DFT results

KNaNb₂O₆ (R3) by DFT-PBE => energy of mixing from NaNbO3 and KNbO3 in the R-3 structure 14.16 meV/atom